First-principles data

Crystal & Symmetry & System & Method & Remark & Result \\
\hline
beta-Si3N4 & P6_3/m & O_i–H_i pair, total magnetization (μB): 1 for q = -2, 0 for q = -3, metastable minimum for q = -2 & DFT (r2SCAN) & one charge is never the lowest (negative U); the pair isn't bound at some charges; the carrier changes its orbital on the way; such barriers missed their lab check, and real ones can be far lower & classical capture barrier from the configuration-coordinate curves (electron capture at charge -2) 0.24 eV; Marcus capture barrier (electron capture at charge -2) 0.48 eV; Marcus capture barrier (hole capture at charge -3) 0.12 eV \\
monoclinic HfO2 & - & C_i, total magnetization (μB): 0 for q = +4, 1 for q = +3, metastable minimum for q = +3 & DFT (r2SCAN) & one charge is never the lowest (negative U); from an extrapolated curve; such barriers missed their lab check, and real ones can be far lower & classical capture barrier from the configuration-coordinate curves (electron capture at charge +4) 0.00 eV; Marcus capture barrier (electron capture at charge +4) 0.00 eV \\
alpha-quartz SiO2 & P3221 & Ir on Si's site, net spin 2 μB at charge +1 and 3 μB at charge 0, in a metastable form at charge +1 & DFT (r2SCAN) & from an extrapolated curve; such barriers missed their lab check, and real ones can be far lower & classical capture barrier from the configuration-coordinate curves (hole capture at charge 0) 0.01 eV \\
wurtzite GaN & P6_3mc & Rh_i, N↑ − N↓ equivalent to 1 μB at q = +2 and 2 μB at q = +1 & DFT (r2SCAN) & from an extrapolated curve; such barriers missed their lab check, and real ones can be far lower & classical capture barrier from the configuration-coordinate curves (hole capture at charge +1) 0.03 eV \\
Ga1 In1 O4 Zn1 & P2/m & Pt_Ga, cation-ordered structure, total magnetic moment 1 μB for q = 0 and 0 μB for q = -1 & hybrid DFT (HSE06) & such barriers missed their lab check, and real ones can be far lower & classical capture barrier from the configuration-coordinate curves (electron capture at charge 0) 0.08 eV; Marcus capture barrier (electron capture at charge 0) 0.08 eV; Marcus capture barrier (hole capture at charge -1) 0.31 eV \\
4H-SiC & - & H_i–P_Si pair, at the h site of Si, total magnetic moment 1 μ_B for q = +1 and 0 μ_B for q = 0, metastable configuration for q = 0 & HISS & one charge is never the lowest (negative U); from an extrapolated curve; such barriers missed their lab check, and real ones can be far lower & classical capture barrier from the configuration-coordinate curves (electron capture at charge +1) 1.31 eV \\
diamond-cubic Ge & Fd-3m & Ag on Ge's site, net spin 1 μB at charge 0 and 2 μB at charge -1 & DD-r2SCAN & the spin is unsure; from an extrapolated curve; such barriers missed their lab check, and real ones can be far lower & classical capture barrier from the configuration-coordinate curves (hole capture at charge -1) 0.32 eV \\
ordered Hf0.5Zr0.5O2 & Pc & Y_Hf, N↑ − N↓ equivalent to 1 μB at q = 0 and 0 μB at q = -1 & DFT (r2SCAN) & the same atoms are lower as another defect; the host also self-traps holes; from an extrapolated curve; such barriers missed their lab check, and real ones can be far lower & classical capture barrier from the configuration-coordinate curves (hole capture at charge -1) 0.18 eV; Marcus capture barrier (hole capture at charge -1) 0.20 eV \\
sapphire (Al2O3) & - & Rh_i, N↑ − N↓ equivalent to 1 μB at q = +2 and 2 μB at q = +1 & DD-r2SCAN & from an extrapolated curve; such barriers missed their lab check, and real ones can be far lower & classical capture barrier from the configuration-coordinate curves (hole capture at charge +1) 1.83 eV \\
monoclinic Ga$_2$O$_3$ & - & technetium replacing gallium, Ga sublattice position coordinated by 6 O atoms, mean separation 2.00 Å, total spin magnetization 1 μB (charge state +3), 2 μB (charge state +2), metastable state of the +3 defect & HISS & the host also self-traps holes; such barriers missed their lab check, and real ones can be far lower & classical capture barrier from the configuration-coordinate curves (hole capture at charge +2) 0.11 eV; Marcus capture barrier (hole capture at charge +2) 0.11 eV \\
diamond cubic Si & - & Cu_Si, N↑ − N↓ equivalent to 1 μB at q = 0 and 0 μB at q = -1 & hybrid DFT (HSE06) & the spin is unsure; a lower electronic state was found; the carrier changes its orbital on the way; from an extrapolated curve; such barriers missed their lab check, and real ones can be far lower & classical capture barrier from the configuration-coordinate curves (electron capture at charge 0) 0.32 eV; classical capture barrier from the configuration-coordinate curves (hole capture at charge -1) 0.34 eV \\